Calculated properties

| Crystal | Space group | System | Functional | Remark | Result |
|---|---|---|---|---|---|
| rhombohedral Zn3Sr | R-3m | - | BEEF-vdW | - | E_form -0.22 eV atom⁻¹ |
| rhombohedral Ga3ZnZr2 | R-3m | - | PET-MAD-S 1.6 (machine-learned potential) | - | lowest zone-center optical phonon frequency (negative if imaginary) 84.59 cm^-1 |
| orthorhombic CdBeSeTe | Pmm2 | +1.5% biaxial strain in the (100) plane | optPBE-vdW | - | lowest zone-center optical phonon frequency (negative if imaginary) 63.01 cm^-1 |
| rhombohedral RhLa2 | R-3m | -2.4% biaxial strain in the (0001) plane, other dimensions held | DFT (LDA) | doubtful: it relaxed to a cell whose proportions differ from the given one's by over 8% | theoretical band gap E_g 0.00 eV |
| cubic GaPtV6 | Pm-3 | - | DFT-HSE06 | - | volume 13.4 Å3/atom |
| orthorhombic Mo2ZrTaP4 | Amm2 | - | DFT-HSE06 | - | density of states within about 0.2 eV of the Fermi energy 0.237 states/eV per atom |
| tetragonal Zn2SSe | P-4m2 | - | PET-MAD-S 1.6 (machine-learned potential) | - | E_form -0.94 eV atom⁻¹ |
| rhombohedral KIBr2 | R-3m | - | AM05 | - | E_form -1.22 eV atom⁻¹ |